DFT results

Within DFT-HSE06, the N dopant at the O site of amorphous In-Ga-O with cation ratio In:Ga = 3:1 (site: O, original bonds: O–Ga 1.84 Å, O–Ga 1.88 Å, O–In 2.18 Å) (remark: a learned potential made the glass; not checked against measurements, and a related check on crystals missed; a single hole may be bound too weakly; one site in one model) is found to have a transition level below conduction band (+1/0) of 0.29 eV, a transition level below conduction band (0/-1) of 0.59 eV, a transition level above valence band (+1/0) of 1.97 eV and a transition level above valence band (0/-1) of 1.68 eV. interstitial molecular O2 in amorphous indium zinc oxide (In:Zn = 5:1) (site bordering a void, geometry at charge 0: spin-triplet O2, one O without metal bonds, the other with d(O–In) = 2.46 Å) was studied in DFT-r2SCAN (remark: a learned potential made the glass; not checked against measurements, and a related check on crystals missed; one site in one model), where its transition level below conduction band (0/-1) equals 0.29 eV. one N atom replacing one O atom in amorphous In-Ga-Zn oxide (In:Ga:Zn atomic ratio 1:4:1) (3-fold O site, pre-defect bonds to Ga of 1.81/1.93/1.94 Å) was studied in DD-PBE0 (remark: a learned potential made the glass; not checked against measurements, and a related check on crystals missed; one site in one model; includes a lasting rearrangement of the glass), where its transition level below conduction band (+1/-1) equals 1.89 eV and its transition level above valence band (+1/-1) equals 2.45 eV. Within HSE06 (relaxed in HSE06), two H at a single O vacancy site in amorphous In Ga Zn oxide with In, Ga and Zn in the atomic ratio 1:3:2 (site average) (remark: a learned potential made the glass; not checked against measurements; the RPA puts such levels lower in energy) is found to have a transition level below conduction band (+2/0) of -0.32 eV and a transition level below conduction band (+2/0, after any downhill hop at each charge) of -0.16 eV. Within DD-PBE0, one F atom replacing one O atom in amorphous In-Ga-Zn oxide (In:Ga:Zn atomic ratio 1:1:4) (O site originally coordinated by Ga (1.86 Å), Zn (2.06 Å) and In (2.09 Å)) (remark: a learned potential made the glass; not checked against measurements; one site in one model; may include the glass's own relaxation; includes a lasting rearrangement of the glass) is found to have a transition level below conduction band (+1/-1) of -0.63 eV. Within HSE06 (relaxed in HSE06), N on O's site in amorphous In-Ga-Zn oxide (In:Ga:Zn = 3:1:2) (at an O site originally bonded to Zn at 1.94 Å, Ga at 1.95 Å, Zn at 2.06 Å, In at 2.24 Å) (remark: a learned potential made the glass; not checked against measurements, and a related check on crystals missed; the RPA puts such levels lower in energy; one site in one model; may include the glass's own relaxation) is found to have a transition level below conduction band (+1/-1) of 0.75 eV. interstitial oxygen in amorphous indium gallium zinc oxide (In:Ga:Zn = 2:3:1) (site forming a peroxide in charge state 0, one O bonded to Ga (1.89 Å) and In (2.37 Å), the other to Ga (1.94 Å) and In (2.20 Å)) was studied in DFT-r2SCAN (remark: a learned potential made the glass; not checked against measurements, and a related check on crystals missed; the RPA puts such levels lower in energy; one site in one model), where its transition level below conduction band (0/-2) equals 0.74 eV. Within DFT-r2SCAN, one Cl atom replacing one O atom in amorphous In-Ga-Zn oxide (In:Ga:Zn atomic ratio 2:2:1) (where the host O had one 1.86 Å bond to Ga and two bonds to In of 2.09 and 2.23 Å) (remark: a learned potential made the glass; not checked against measurements; one site in one model; in a larger cell the conduction band may take its electrons; the ion has left its site, so it's more like an interstitial near a neutral vacancy) is found to have a transition level below conduction band (+1/-1) of -0.72 eV. Within DD-PBE0, N on O's site in amorphous InGaZnO4 of low density (4.75 g/cm³) (at an O site originally bonded to Ga at 1.86 Å, Ga at 1.89 Å, In at 2.23 Å) (remark: a learned potential made the glass; not checked against measurements, and a related check on crystals missed; a single hole may be bound too weakly; one site in one model; includes a lasting rearrangement of the glass) is found to have a transition level below conduction band (+1/0) of 1.40 eV and a transition level above valence band (+1/0) of 2.86 eV. Within DFT-r2SCAN, the Cl dopant at the O site of amorphous In-Zn-O with cation ratio In:Zn = 2:1 (at the oxygen site with four indium nearest neighbours at 2.10, 2.18, 2.26 and 2.26 Å prior to defect formation) (remark: a learned potential made the glass; not checked against measurements; one site in one model; the ion has left its site, so it's more like an interstitial near a neutral vacancy; in a larger cell the conduction band may take its electrons) is found to have a transition level below conduction band (+1/-1) of -1.10 eV. O at an interstitial site in amorphous In-Zn oxide (In:Zn = 1:5 at. ratio) (site that forms a peroxide in charge state 0, with one O bonded to Zn at 2.05 Å and In at 2.39 Å and the other to Zn at 2.03 and 2.22 Å) was studied in DD-PBE0 (remark: a learned potential made the glass; not checked against measurements, and a related check on crystals missed; a single hole may be bound too weakly; one site in one model), where its transition level below conduction band (0/-1) equals 0.19 eV, its transition level below conduction band (-1/-2) equals 1.26 eV, its transition level above valence band (0/-1) equals 2.45 eV and its transition level above valence band (-1/-2) equals 1.37 eV. an O vacancy in amorphous Ga-Zn oxide (Ga:Zn = 1:5) (mean over sites) was studied in HISS (remark: a learned potential made the glass; not checked against measurements), where its transition level below conduction band (+2/0) equals 0.67 eV, its transition level below conduction band (+2/0, after any downhill hop at each charge) equals 0.46 eV and its transition level below conduction band (+2/0, with both charges kept at one site) equals 0.75 eV. V_O in amorphous In-Ga-Zn-O (In:Ga:Zn = 3:2:1 at. ratio) (S6 (174-atom structural model)) was studied in HSE06 (relaxed in HSE06) (remark: a learned potential made the glass; not checked against measurements; the RPA puts such levels lower in energy), where its transition level below conduction band (+2/0, between each charge's most stable site) equals -0.27 eV. V_O in amorphous In-Ga-O (In:Ga = 1:1 at. ratio) (site average) was studied in HSE06 (relaxed in HSE06) (remark: a learned potential made the glass; not checked against measurements; the RPA puts such levels lower in energy; some of its traps are shallow in r2SCAN, and may ionise in a larger cell), where its transition level below conduction band (+2/0) equals -0.22 eV, its transition level below conduction band (+2/0, after any downhill hop at each charge) equals -0.29 eV and its transition level below conduction band (+2/0, with both charges kept at one site) equals 0.06 eV. Within HSE06 (relaxed in HSE06), an O vacancy holding one H in amorphous In-Ga-Zn oxide (In:Ga:Zn = 10:1:1) (mean over sites) (remark: a learned potential made the glass; not checked against measurements; the RPA puts such levels lower in energy; leaves out sites that trap nothing, so probably too deep for the whole film; some of its traps are shallow in r2SCAN, and may ionise in a larger cell) is found to have a transition level below conduction band (+1/-1) of -1.02 eV and a transition level below conduction band (+1/-1, after any downhill hop at each charge) of -1.21 eV. Within DFT-r2SCAN, interstitial hydrogen in amorphous indium gallium zinc oxide (In:Ga:Zn = 1:3:6) (S5 (154-atom structural model)) (remark: a learned potential made the glass; not checked against measurements; the RPA puts such levels lower in energy) is found to have a transition level below conduction band (+1/-1, between each charge's most stable site, counting only the hydride at -1) of -0.88 eV and a transition level below conduction band (+1/-1, between each charge's most stable site) of -0.82 eV. Within HSE06 (relaxed in HSE06), O at an interstitial site in amorphous In-Zn oxide (In:Zn = 1:2 at. ratio) (at a site where it rests at charge 0 as a peroxide ion, with O bonded to Zn at 1.97 Å, Zn at 2.08 Å, and O bonded to In at 2.13 Å, In at 2.23 Å, Zn at 2.42 Å) (remark: a learned potential made the glass; not checked against measurements, and a related check on crystals missed; the RPA puts such levels lower in energy; one site in one model) is found to have a transition level below conduction band (0/-2) of 0.42 eV. Cl on O's site in amorphous In-Ga oxide (In:Ga = 2:1) (at an O site originally bonded to In at 2.08 Å, In at 2.14 Å, In at 2.15 Å, In at 2.40 Å) was studied in HSE06 (relaxed in HSE06) (remark: a learned potential made the glass; not checked against measurements; one site in one model; includes a lasting rearrangement of the glass), where its transition level below conduction band (+1/-1) equals -0.73 eV. N_O in a-Ga2O3 (3-fold O site, pre-defect bonds to Ga of 1.83/1.91/1.92 Å) was studied in DFT-r2SCAN (remark: a learned potential made the glass; not checked against measurements, and a related check on crystals missed; a single hole may be bound too weakly; one site in one model), where its transition level below conduction band (+1/0) equals 1.97 eV, its transition level below conduction band (0/-1) equals 1.02 eV, its transition level above valence band (+1/0) equals 0.31 eV and its transition level above valence band (0/-1) equals 1.26 eV. Within HISS, N on O's site in amorphous In-Ga oxide (In:Ga = 1:5) (at an O site originally bonded to Ga at 1.89 Å, Ga at 1.93 Å, Ga at 2.06 Å, Ga at 2.28 Å) (remark: a learned potential made the glass; not checked against measurements, and a related check on crystals missed; a single hole may be bound too weakly; one site in one model) is found to have a transition level below conduction band (0/-1) of 1.56 eV and a transition level above valence band (0/-1) of 2.62 eV. interstitial molecular O2 in amorphous indium zinc oxide (In:Zn = 1:1) (site: beside a void, form at q = 0: triplet O2, metal bonds: none on either O) was studied in DD-PBE0 (remark: a learned potential made the glass; not checked against measurements, and a related check on crystals missed; one site in one model), where its transition level below conduction band (0/-2) equals 0.36 eV, its transition level below conduction band (0/-1) equals 0.25 eV and its transition level below conduction band (-1/-2) equals 0.47 eV. isolated Mo adatom on an unsupported hBN monolayer was studied in dielectric-dependent range-separated hybrid r²SCAN (remark: the conduction band edge is a weakly bound state; such values missed their lab check), where its transition level below conduction band (+1/0) equals 5.03 eV. Within HISS, one N atom replacing one O atom in amorphous In-Ga-Zn oxide (In:Ga:Zn atomic ratio 4:1:1) (at the oxygen site with four indium nearest neighbours at 2.14, 2.18, 2.24 and 2.40 Å prior to defect formation) (remark: a learned potential made the glass; not checked against measurements, and a related check on crystals missed; a single hole may be bound too weakly; one site in one model) is found to have a transition level below conduction band (+1/0) of 1.08 eV, a transition level below conduction band (0/-1) of 0.88 eV, a transition level above valence band (+1/0) of 1.90 eV and a transition level above valence band (0/-1) of 2.10 eV. Within DFT-r2SCAN, one F atom replacing one O atom in amorphous In-Ga-Zn oxide (In:Ga:Zn atomic ratio 2:1:2) (where the host O had one 1.98 Å bond to Zn and two bonds to In of 2.08 and 2.09 Å) (remark: a learned potential made the glass; not checked against measurements; one site in one model; in a larger cell the conduction band may take its electrons) is found to have a transition level below conduction band (+1/-1) of -0.87 eV. Cl on O's site in amorphous In-Ga-Zn oxide (In:Ga:Zn = 3:1:1) (at an O site originally bonded to Zn at 2.07 Å, In at 2.12 Å, In at 2.16 Å, In at 2.22 Å) was studied in DD-PBE0 (remark: a learned potential made the glass; not checked against measurements; one site in one model; the ion has left its site, so it's more like an interstitial near a neutral vacancy), where its transition level below conduction band (+1/-1) equals -0.70 eV. O at an interstitial site in amorphous In-Zn oxide (In:Zn = 1:3 at. ratio) (at a site where it rests at charge 0 as a peroxide ion, with O bonded to Zn at 1.94 Å, In at 2.17 Å, and O bonded to Zn at 1.98 Å, In at 2.24 Å, In at 2.63 Å) was studied in DFT-r2SCAN (remark: a learned potential made the glass; not checked against measurements, and a related check on crystals missed; the RPA puts such levels lower in energy; one site in one model; includes a lasting rearrangement of the glass), where its transition level below conduction band (0/-2) equals 0.52 eV. interstitial O in amorphous Ga-Zn oxide (Ga:Zn = 5:1) (at a site where it rests at charge 0 as a peroxide ion, with O bonded to Ga at 2.06 Å, Ga at 2.07 Å, and O bonded to Ga at 1.93 Å, Ga at 2.06 Å) was studied in DD-PBE0 (remark: a learned potential made the glass; not checked against measurements, and a related check on crystals missed; a single hole may be bound too weakly; one site in one model), where its transition level below conduction band (0/-1) equals 1.58 eV, its transition level below conduction band (-1/-2) equals 2.83 eV, its transition level above valence band (0/-1) equals 3.08 eV and its transition level above valence band (-1/-2) equals 1.82 eV. interstitial O in amorphous In-Ga-Zn oxide (In:Ga:Zn = 1:1:2) (at a site where it rests at charge 0 as a peroxide ion, with O bonded to Ga at 1.96 Å, Zn at 2.06 Å, and O bonded to Ga at 1.88 Å, Zn at 1.93 Å) was studied in DFT-HSE06 (remark: a learned potential made the glass; not checked against measurements, and a related check on crystals missed; the RPA puts such levels lower in energy; one site in one model), where its transition level below conduction band (0/-2) equals 1.40 eV. Within DFT-r2SCAN, interstitial O in amorphous In-Ga oxide (In:Ga = 1:2) (at a site where it rests at charge 0 as a peroxide ion, with O bonded to Ga at 1.83 Å, In at 2.26 Å, and O bonded to In at 2.14 Å, In at 2.45 Å) (remark: a learned potential made the glass; not checked against measurements, and a related check on crystals missed; the RPA puts such levels lower in energy; one site in one model; includes a lasting rearrangement of the glass) is found to have a transition level below conduction band (0/-2) of 1.08 eV. the F dopant at the O site of amorphous Ga-Zn-O with cation ratio Ga:Zn = 1:1 (3-fold O site, pre-defect bonds to Ga of 1.88/1.88/1.97 Å) was studied in HSE06 (relaxed in HSE06) (remark: a learned potential made the glass; not checked against measurements; one site in one model), where its transition level below conduction band (+1/-1) equals -0.05 eV. the N dopant at the O site of amorphous Ga-Zn-O with cation ratio Ga:Zn = 2:1 (site: O, original bonds: O–Ga 1.83 Å, O–Ga 1.94 Å, O–Zn 2.09 Å) was studied in DFT-r2SCAN (remark: a learned potential made the glass; not checked against measurements, and a related check on crystals missed; a single hole may be bound too weakly; one site in one model; includes a lasting rearrangement of the glass), where its transition level below conduction band (+1/0) equals 1.60 eV and its transition level above valence band (+1/0) equals 0.46 eV. Within HSE06 (relaxed in HSE06), interstitial oxygen in amorphous indium gallium zinc oxide (In:Ga:Zn = 4:2:3) (site average) (remark: a learned potential made the glass; not checked against measurements, and a related check on crystals missed) is found to have a transition level below conduction band (0/-1) of 0.32 eV, a transition level below conduction band (-1/-2) of 1.25 eV, a transition level above valence band (0/-2) of 1.50 eV, a transition level above valence band (0/-1) of 1.95 eV and a transition level above valence band (-1/-2) of 1.02 eV.